Relaxed structures from a DFT study of interstitial Na at the threading edge (a-type) dislocation in GaN (P63mc)

They can include metastable forms and reference structures, such as a clean host or a free molecule. Learned potentials proposed many of the starting structures, and made any amorphous part.

The defect in the perfect supercell (Ga336N336Na, charge +1), relaxed in r2SCAN:
673
Lattice="17.5099 -19.2996 0 20.6935 19.2996 0 0 0 10.3674" pbc="T T T"
Ga 17.51 -17.472 0.005
Ga 22.344 -14.707 0.004
Ga 14.318 -11.943 0.005
Ga 20.702 -11.943 0.005
Ga 15.891 -9.139 0.003
Ga 19.13 -9.138 0.003
Ga 3.214 1.788 0.004
Ga 34.989 1.787 0.003
Ga 33.369 4.592 0.003
Na 17.51 -13.786 0.936
N 9.549 -9.19 1.949
N 25.472 -9.189 1.948
N 7.959 -6.435 1.947
N 11.14 -6.431 1.948
N 14.322 -6.426 1.949
N 17.51 -6.426 1.948
N 20.698 -6.426 1.949
N 23.88 -6.43 1.947
N 27.062 -6.433 1.946
N 30.244 -6.435 1.946
N 6.369 -3.681 1.948
N 9.551 -3.676 1.947
N 12.733 -3.673 1.947
N 15.918 -3.672 1.947
N 19.103 -3.671 1.947
N 22.288 -3.672 1.946
N 25.47 -3.675 1.946
N 28.652 -3.678 1.946
N 31.834 -3.681 1.947
N 4.779 -0.927 1.949
N 7.961 -0.921 1.947
N 11.144 -0.918 1.947
N 14.327 -0.916 1.946
N 17.511 -0.916 1.946
N 20.694 -0.916 1.945
N 23.878 -0.917 1.946
N 27.059 -0.919 1.946
N 30.241 -0.922 1.947
N 33.424 -0.927 1.949
N 6.373 1.834 1.948
N 9.555 1.838 1.947
N 12.737 1.839 1.946
N 15.919 1.84 1.945
N 19.102 1.84 1.945
N 22.285 1.84 1.945
N 25.467 1.839 1.946
N 28.648 1.837 1.947
N 31.83 1.834 1.948
N 7.968 4.596 1.949
N 11.148 4.596 1.947
N 14.329 4.597 1.945
N 17.511 4.597 1.945
N 20.693 4.597 1.945
N 23.875 4.596 1.945
N 27.056 4.596 1.946
N 30.236 4.595 1.949
N 9.556 7.353 1.947
N 12.737 7.353 1.946
N 15.919 7.353 1.945
N 19.102 7.353 1.945
N 22.284 7.353 1.945
N 25.466 7.353 1.946
N 28.648 7.353 1.948
N 11.144 10.109 1.946
N 14.327 10.109 1.945
N 17.51 10.109 1.945
N 20.693 10.109 1.945
N 23.876 10.109 1.946
N 27.059 10.109 1.947
N 15.918 12.864 1.946
N 19.102 12.864 1.946
N 22.285 12.864 1.947
N 25.469 12.864 1.947
N 17.508 15.618 1.947
N 20.693 15.62 1.948
N 23.878 15.618 1.948
N 17.51 -17.489 1.96
N 15.886 -14.723 1.956
N 19.134 -14.723 1.956
N 22.297 -14.707 1.954
N 11.134 -11.946 1.95
N 14.304 -11.935 1.96
N 17.51 -11.911 1.956
N 20.716 -11.935 1.96
N 23.886 -11.945 1.95
N 12.728 -9.184 1.95
N 15.914 -9.179 1.954
N 19.106 -9.179 1.954
N 22.292 -9.184 1.95
N 1.594 -0.929 1.95
N 36.609 -0.929 1.95
N 3.191 1.828 1.954
N 35.012 1.828 1.953
N 33.416 4.592 1.954
Ga 14.3 -15.64 2.605
Ga 20.72 -15.639 2.605
Ga 12.711 -12.866 2.594
Ga 22.309 -12.866 2.594
Ga 11.135 -10.106 2.59
Ga 14.314 -10.09 2.594
Ga 17.51 -10.079 2.605
Ga 20.706 -10.09 2.594
Ga 23.885 -10.105 2.59
Ga 27.065 -10.108 2.586
Ga 9.549 -7.351 2.587
Ga 28.653 -7.353 2.585
Ga 12.73 -7.343 2.588
Ga 15.915 -7.333 2.589
Ga 19.106 -7.332 2.589
Ga 22.291 -7.342 2.588
Ga 25.472 -7.35 2.586
Ga 4.777 -4.6 2.586
Ga 7.961 -4.598 2.586
Ga 11.142 -4.592 2.586
Ga 14.325 -4.585 2.587
Ga 17.511 -4.583 2.586
Ga 20.697 -4.584 2.587
Ga 23.879 -4.59 2.586
Ga 27.06 -4.595 2.585
Ga 30.241 -4.599 2.585
Ga 3.189 -1.849 2.588
Ga 6.374 -1.846 2.587
Ga 9.555 -1.839 2.586
Ga 12.736 -1.834 2.586
Ga 15.919 -1.832 2.585
Ga 19.103 -1.831 2.585
Ga 22.286 -1.833 2.585
Ga 25.467 -1.837 2.585
Ga 28.648 -1.841 2.585
Ga 31.829 -1.846 2.587
Ga 35.014 -1.849 2.588
Ga 1.603 0.897 2.594
Ga 4.791 0.906 2.59
Ga 7.969 0.914 2.587
Ga 11.148 0.919 2.585
Ga 14.329 0.922 2.584
Ga 17.511 0.923 2.584
Ga 20.693 0.923 2.584
Ga 23.875 0.921 2.584
Ga 27.055 0.918 2.585
Ga 30.234 0.913 2.586
Ga 33.412 0.905 2.589
Ga 36.6 0.897 2.594
Ga 6.386 3.669 2.589
Ga 9.562 3.675 2.587
Ga 12.741 3.677 2.585
Ga 15.921 3.678 2.584
Ga 19.102 3.678 2.584
Ga 22.283 3.678 2.584
Ga 25.463 3.676 2.585
Ga 28.641 3.674 2.587
Ga 31.817 3.669 2.589
Ga 7.971 6.434 2.588
Ga 11.149 6.434 2.586
Ga 14.33 6.434 2.584
Ga 17.511 6.434 2.584
Ga 20.693 6.434 2.584
Ga 23.874 6.434 2.584
Ga 27.054 6.433 2.586
Ga 30.232 6.433 2.588
Ga 12.737 9.19 2.585
Ga 15.919 9.19 2.584
Ga 19.102 9.189 2.584
Ga 22.284 9.189 2.584
Ga 25.466 9.19 2.585
Ga 28.648 9.191 2.587
Ga 14.326 11.945 2.585
Ga 17.509 11.944 2.585
Ga 20.693 11.944 2.585
Ga 23.876 11.945 2.585
Ga 27.06 11.946 2.586
Ga 15.915 14.699 2.586
Ga 19.1 14.699 2.586
Ga 22.286 14.699 2.587
Ga 20.693 17.451 2.59
Ga 17.51 -15.699 2.652
Ga 15.853 -12.83 2.652
Ga 19.167 -12.829 2.652
N 12.731 -12.866 4.546
N 22.289 -12.865 4.546
N 11.142 -10.109 4.543
N 14.324 -10.108 4.546
N 20.697 -10.107 4.546
N 23.878 -10.109 4.543
N 27.061 -10.109 4.539
N 9.551 -7.353 4.54
N 12.734 -7.35 4.541
N 25.469 -7.352 4.539
N 28.652 -7.353 4.538
N 15.917 -7.344 4.54
N 19.103 -7.343 4.54
N 22.286 -7.35 4.541
N 4.777 -4.597 4.539
N 7.961 -4.597 4.539
N 11.144 -4.594 4.539
N 14.326 -4.59 4.539
N 17.511 -4.59 4.539
N 20.695 -4.59 4.539
N 23.877 -4.594 4.538
N 27.059 -4.596 4.538
N 30.242 -4.598 4.538
N 3.185 -1.841 4.542
N 6.371 -1.842 4.54
N 9.554 -1.839 4.539
N 12.736 -1.836 4.538
N 15.919 -1.834 4.538
N 19.102 -1.834 4.538
N 22.285 -1.835 4.537
N 25.467 -1.838 4.537
N 28.649 -1.84 4.538
N 31.832 -1.842 4.539
N 35.018 -1.841 4.541
N 1.592 0.915 4.546
N 4.783 0.913 4.54
N 7.964 0.917 4.54
N 11.146 0.919 4.538
N 14.328 0.921 4.537
N 17.511 0.921 4.537
N 20.693 0.921 4.537
N 23.876 0.92 4.537
N 27.057 0.918 4.538
N 30.239 0.916 4.539
N 33.421 0.913 4.54
N 36.611 0.915 4.546
N 6.376 3.673 4.54
N 9.556 3.675 4.539
N 12.738 3.677 4.538
N 15.92 3.677 4.537
N 19.102 3.678 4.536
N 22.284 3.677 4.537
N 25.466 3.676 4.537
N 28.647 3.675 4.539
N 31.827 3.672 4.54
N 7.962 6.433 4.541
N 11.145 6.433 4.538
N 14.328 6.434 4.537
N 17.51 6.434 4.537
N 20.693 6.434 4.537
N 23.876 6.434 4.537
N 27.058 6.433 4.538
N 30.241 6.432 4.541
N 12.735 9.19 4.538
N 15.918 9.191 4.537
N 19.102 9.191 4.537
N 22.285 9.19 4.537
N 25.468 9.19 4.538
N 28.652 9.19 4.54
N 14.326 11.946 4.538
N 17.51 11.947 4.538
N 20.693 11.947 4.538
N 23.877 11.947 4.538
N 27.061 11.946 4.539
N 15.917 14.702 4.539
N 19.101 14.703 4.539
N 22.286 14.703 4.54
N 20.693 17.459 4.543
N 14.319 -15.628 4.556
N 17.51 -15.63 4.578
N 20.701 -15.628 4.556
N 15.914 -12.864 4.578
N 19.106 -12.864 4.578
N 17.51 -10.102 4.556
Ga 17.51 -17.484 5.2
Ga 15.906 -14.712 5.201
Ga 19.113 -14.712 5.201
Ga 22.304 -14.704 5.178
Ga 11.132 -11.945 5.183
Ga 14.308 -11.937 5.2
Ga 17.51 -11.934 5.201
Ga 20.712 -11.937 5.2
Ga 23.888 -11.944 5.183
Ga 9.546 -9.189 5.179
Ga 12.727 -9.184 5.183
Ga 15.909 -9.175 5.178
Ga 19.112 -9.175 5.178
Ga 22.293 -9.183 5.183
Ga 25.474 -9.188 5.179
Ga 7.958 -6.435 5.178
Ga 11.14 -6.43 5.179
Ga 14.322 -6.423 5.179
Ga 17.511 -6.422 5.179
Ga 20.699 -6.423 5.178
Ga 23.881 -6.429 5.178
Ga 27.062 -6.433 5.177
Ga 30.244 -6.436 5.177
Ga 6.369 -3.681 5.178
Ga 9.552 -3.676 5.178
Ga 12.733 -3.671 5.178
Ga 15.918 -3.669 5.177
Ga 19.103 -3.669 5.177
Ga 22.288 -3.67 5.177
Ga 25.47 -3.674 5.177
Ga 28.651 -3.678 5.177
Ga 31.833 -3.682 5.177
Ga 1.594 -0.931 5.183
Ga 4.781 -0.929 5.179
Ga 7.964 -0.922 5.178
Ga 11.145 -0.918 5.177
Ga 14.328 -0.915 5.177
Ga 17.511 -0.914 5.176
Ga 20.694 -0.915 5.176
Ga 23.877 -0.916 5.176
Ga 27.058 -0.92 5.176
Ga 30.239 -0.924 5.177
Ga 33.422 -0.929 5.178
Ga 36.609 -0.931 5.183
Ga 3.192 1.821 5.178
Ga 6.376 1.833 5.179
Ga 9.557 1.837 5.178
Ga 12.738 1.84 5.177
Ga 15.92 1.841 5.176
Ga 19.102 1.841 5.176
Ga 22.284 1.84 5.176
Ga 25.465 1.839 5.176
Ga 28.646 1.836 5.177
Ga 31.827 1.832 5.179
Ga 35.011 1.821 5.177
Ga 7.971 4.595 5.179
Ga 11.15 4.596 5.177
Ga 14.33 4.597 5.176
Ga 17.511 4.597 5.175
Ga 20.693 4.597 5.175
Ga 23.874 4.596 5.176
Ga 27.054 4.595 5.177
Ga 30.233 4.594 5.178
Ga 33.409 4.595 5.178
Ga 9.557 7.353 5.178
Ga 12.738 7.353 5.177
Ga 15.92 7.353 5.176
Ga 19.102 7.353 5.176
Ga 22.284 7.352 5.176
Ga 25.465 7.352 5.177
Ga 28.646 7.353 5.179
Ga 11.145 10.109 5.177
Ga 14.328 10.108 5.176
Ga 17.51 10.108 5.176
Ga 20.693 10.108 5.176
Ga 23.875 10.108 5.177
Ga 27.058 10.109 5.178
Ga 15.917 12.863 5.177
Ga 19.101 12.863 5.177
Ga 22.285 12.863 5.177
Ga 25.468 12.863 5.178
Ga 17.508 15.616 5.178
Ga 20.693 15.616 5.179
Ga 23.878 15.617 5.179
N 22.304 -14.702 7.128
N 11.139 -11.947 7.136
N 23.881 -11.947 7.136
N 9.55 -9.191 7.133
N 12.732 -9.189 7.136
N 15.906 -9.176 7.128
N 19.114 -9.175 7.128
N 22.288 -9.188 7.136
N 25.47 -9.19 7.132
N 7.959 -6.435 7.131
N 11.141 -6.432 7.132
N 14.322 -6.426 7.131
N 17.51 -6.427 7.132
N 20.699 -6.425 7.131
N 23.879 -6.431 7.131
N 27.061 -6.434 7.13
N 30.244 -6.436 7.13
N 6.369 -3.681 7.131
N 9.551 -3.677 7.131
N 12.733 -3.673 7.13
N 15.918 -3.672 7.13
N 19.103 -3.672 7.13
N 22.288 -3.672 7.13
N 25.469 -3.675 7.13
N 28.652 -3.678 7.13
N 31.834 -3.681 7.13
N 1.593 -0.923 7.136
N 4.779 -0.928 7.132
N 7.961 -0.922 7.131
N 11.143 -0.918 7.13
N 14.327 -0.917 7.13
N 17.511 -0.916 7.129
N 20.694 -0.916 7.129
N 23.878 -0.917 7.129
N 27.059 -0.919 7.129
N 30.241 -0.922 7.13
N 33.424 -0.928 7.131
N 36.61 -0.923 7.136
N 3.19 1.82 7.128
N 6.372 1.835 7.133
N 9.555 1.838 7.13
N 12.737 1.839 7.129
N 15.919 1.84 7.129
N 19.102 1.84 7.128
N 22.285 1.84 7.128
N 25.467 1.839 7.129
N 28.649 1.837 7.13
N 31.831 1.834 7.132
N 35.013 1.82 7.128
N 7.968 4.596 7.131
N 11.148 4.596 7.13
N 14.329 4.597 7.129
N 17.511 4.597 7.128
N 20.693 4.597 7.128
N 23.875 4.596 7.129
N 27.056 4.596 7.13
N 30.235 4.595 7.131
N 33.409 4.597 7.128
N 9.554 7.353 7.131
N 12.736 7.353 7.129
N 15.919 7.353 7.129
N 19.102 7.353 7.128
N 22.285 7.353 7.129
N 25.467 7.353 7.13
N 28.65 7.352 7.132
N 11.143 10.109 7.13
N 14.327 10.109 7.129
N 17.51 10.109 7.129
N 20.693 10.109 7.129
N 23.876 10.109 7.13
N 27.06 10.109 7.131
N 15.918 12.864 7.13
N 19.102 12.865 7.13
N 22.285 12.865 7.13
N 25.469 12.864 7.131
N 17.509 15.62 7.131
N 20.693 15.621 7.132
N 23.878 15.62 7.132
N 17.51 -17.467 7.15
N 15.908 -14.711 7.16
N 19.111 -14.711 7.16
N 14.323 -11.946 7.15
N 17.51 -11.937 7.16
N 20.697 -11.945 7.15
Ga 14.288 -15.646 7.732
Ga 20.732 -15.646 7.732
Ga 17.51 -10.065 7.732
Ga 17.51 -15.632 7.783
Ga 12.723 -12.867 7.777
Ga 15.911 -12.863 7.783
Ga 19.109 -12.863 7.783
Ga 22.297 -12.867 7.777
Ga 11.137 -10.107 7.772
Ga 14.321 -10.1 7.777
Ga 20.7 -10.099 7.777
Ga 23.883 -10.106 7.772
Ga 27.065 -10.108 7.77
Ga 9.549 -7.352 7.771
Ga 25.471 -7.35 7.77
Ga 28.653 -7.353 7.769
Ga 12.731 -7.346 7.771
Ga 15.913 -7.333 7.769
Ga 19.108 -7.332 7.769
Ga 22.29 -7.345 7.771
Ga 4.777 -4.6 7.77
Ga 7.961 -4.598 7.77
Ga 11.143 -4.593 7.77
Ga 14.325 -4.585 7.769
Ga 17.511 -4.584 7.769
Ga 20.697 -4.584 7.769
Ga 23.879 -4.591 7.769
Ga 27.06 -4.596 7.769
Ga 30.241 -4.599 7.769
Ga 3.188 -1.846 7.771
Ga 6.374 -1.846 7.77
Ga 9.555 -1.839 7.769
Ga 12.736 -1.834 7.769
Ga 15.919 -1.832 7.769
Ga 19.103 -1.831 7.768
Ga 22.286 -1.833 7.768
Ga 25.467 -1.837 7.768
Ga 28.648 -1.841 7.769
Ga 31.829 -1.847 7.769
Ga 35.015 -1.846 7.771
Ga 1.598 0.908 7.777
Ga 4.79 0.904 7.769
Ga 7.969 0.914 7.77
Ga 11.148 0.919 7.769
Ga 14.329 0.922 7.768
Ga 17.511 0.923 7.768
Ga 20.693 0.923 7.768
Ga 23.875 0.921 7.768
Ga 27.055 0.918 7.768
Ga 30.234 0.913 7.769
Ga 33.413 0.904 7.769
Ga 36.605 0.908 7.777
Ga 6.388 3.671 7.769
Ga 9.562 3.675 7.769
Ga 12.741 3.677 7.768
Ga 15.921 3.678 7.767
Ga 19.102 3.678 7.767
Ga 22.283 3.678 7.767
Ga 25.463 3.676 7.768
Ga 28.641 3.674 7.769
Ga 31.816 3.67 7.769
Ga 7.968 6.433 7.771
Ga 11.148 6.434 7.769
Ga 14.329 6.434 7.768
Ga 17.511 6.434 7.767
Ga 20.693 6.434 7.767
Ga 23.874 6.434 7.768
Ga 27.055 6.433 7.769
Ga 30.235 6.433 7.771
Ga 12.737 9.19 7.768
Ga 15.919 9.19 7.768
Ga 19.101 9.19 7.768
Ga 22.284 9.19 7.768
Ga 25.466 9.19 7.769
Ga 28.649 9.19 7.77
Ga 14.326 11.945 7.768
Ga 17.509 11.945 7.768
Ga 20.693 11.945 7.769
Ga 23.876 11.945 7.769
Ga 27.06 11.946 7.769
Ga 15.916 14.699 7.769
Ga 19.101 14.699 7.77
Ga 22.285 14.699 7.77
Ga 20.693 17.454 7.772
N 20.796 -15.683 9.687
N 12.733 -12.872 9.732
N 22.287 -12.871 9.732
N 11.143 -10.11 9.726
N 14.33 -10.107 9.732
N 20.69 -10.106 9.732
N 23.877 -10.109 9.726
N 27.061 -10.109 9.723
N 17.51 -9.992 9.687
N 9.552 -7.354 9.723
N 25.469 -7.352 9.723
N 28.651 -7.354 9.722
N 12.735 -7.35 9.725
N 15.911 -7.323 9.723
N 19.11 -7.323 9.723
N 22.286 -7.349 9.725
N 4.777 -4.598 9.723
N 7.962 -4.599 9.723
N 11.144 -4.595 9.723
N 14.324 -4.583 9.722
N 17.511 -4.583 9.722
N 20.697 -4.583 9.722
N 23.877 -4.593 9.722
N 27.059 -4.597 9.722
N 30.241 -4.6 9.721
N 3.186 -1.842 9.725
N 6.376 -1.848 9.723
N 9.556 -1.84 9.722
N 12.736 -1.834 9.722
N 15.919 -1.832 9.721
N 19.103 -1.832 9.721
N 22.286 -1.833 9.721
N 25.467 -1.838 9.721
N 28.648 -1.842 9.721
N 31.827 -1.848 9.722
N 35.017 -1.842 9.725
N 1.597 0.919 9.733
N 4.797 0.897 9.723
N 7.97 0.913 9.722
N 11.148 0.919 9.722
N 14.329 0.922 9.721
N 17.511 0.922 9.72
N 20.693 0.922 9.72
N 23.875 0.921 9.72
N 27.055 0.917 9.721
N 30.233 0.913 9.722
N 33.406 0.897 9.723
N 36.607 0.919 9.732
N 34.918 3.616 9.687
N 6.397 3.668 9.723
N 9.564 3.674 9.722
N 12.74 3.677 9.721
N 15.92 3.678 9.72
N 19.102 3.678 9.72
N 22.283 3.678 9.72
N 25.463 3.676 9.721
N 28.64 3.673 9.722
N 31.806 3.667 9.723
N 7.963 6.433 9.725
N 11.145 6.434 9.722
N 14.328 6.434 9.721
N 17.511 6.434 9.72
N 20.693 6.434 9.72
N 23.875 6.434 9.721
N 27.058 6.433 9.722
N 30.241 6.432 9.725
N 12.735 9.19 9.721
N 15.918 9.191 9.721
N 19.102 9.191 9.72
N 22.285 9.191 9.721
N 25.468 9.19 9.722
N 28.652 9.19 9.723
N 14.326 11.946 9.721
N 17.51 11.947 9.721
N 20.693 11.947 9.722
N 23.877 11.947 9.722
N 27.061 11.946 9.723
N 15.916 14.702 9.722
N 19.102 14.703 9.723
N 22.285 14.703 9.723
N 20.693 17.46 9.726
N 17.51 -15.609 9.753
N 15.931 -12.875 9.753
N 19.089 -12.874 9.753
Ga 15.749 -14.803 10.276
Ga 19.271 -14.802 10.276
Ga 17.51 -11.753 10.276
Ga 11.132 -11.945 10.365
Ga 23.888 -11.944 10.365
Ga 9.546 -9.189 10.363
Ga 12.726 -9.184 10.365
Ga 22.294 -9.183 10.365
Ga 25.474 -9.188 10.363
Ga 7.958 -6.436 10.362
Ga 11.139 -6.43 10.362
Ga 14.316 -6.413 10.364
Ga 17.51 -6.412 10.363
Ga 20.705 -6.412 10.363
Ga 23.882 -6.428 10.362
Ga 27.062 -6.433 10.361
Ga 30.244 -6.437 10.36
Ga 6.371 -3.685 10.362
Ga 9.552 -3.677 10.361
Ga 12.732 -3.668 10.362
Ga 15.917 -3.666 10.361
Ga 19.104 -3.665 10.361
Ga 22.29 -3.667 10.361
Ga 25.47 -3.675 10.36
Ga 28.65 -3.679 10.36
Ga 31.831 -3.686 10.361
Ga 1.594 -0.931 10.365
Ga 4.787 -0.94 10.364
Ga 7.966 -0.925 10.362
Ga 11.146 -0.917 10.361
Ga 14.328 -0.914 10.36
Ga 17.511 -0.913 10.36
Ga 20.695 -0.913 10.36
Ga 23.877 -0.915 10.36
Ga 27.057 -0.92 10.36
Ga 30.237 -0.926 10.361
Ga 33.415 -0.94 10.363
Ga 36.609 -0.932 10.365
Ga 6.385 1.828 10.363
Ga 9.56 1.837 10.361
Ga 12.74 1.84 10.36
Ga 15.921 1.841 10.359
Ga 19.102 1.842 10.359
Ga 22.284 1.841 10.359
Ga 25.464 1.839 10.36
Ga 28.642 1.835 10.361
Ga 31.818 1.827 10.362
Ga 7.983 4.595 10.364
Ga 11.154 4.596 10.361
Ga 14.331 4.597 10.36
Ga 17.512 4.597 10.359
Ga 20.692 4.597 10.359
Ga 23.873 4.596 10.36
Ga 27.05 4.596 10.361
Ga 30.22 4.594 10.363
Ga 9.558 7.354 10.362
Ga 12.739 7.353 10.36
Ga 15.92 7.353 10.359
Ga 19.102 7.353 10.359
Ga 22.283 7.353 10.359
Ga 25.465 7.353 10.36
Ga 28.645 7.353 10.362
Ga 11.145 10.109 10.361
Ga 14.328 10.108 10.36
Ga 17.51 10.108 10.36
Ga 20.693 10.108 10.36
Ga 23.875 10.108 10.36
Ga 27.058 10.109 10.361
Ga 15.918 12.862 10.36
Ga 19.101 12.862 10.361
Ga 22.285 12.863 10.361
Ga 25.468 12.863 10.361
Ga 17.508 15.616 10.362
Ga 20.693 15.616 10.363
Ga 23.878 15.616 10.362
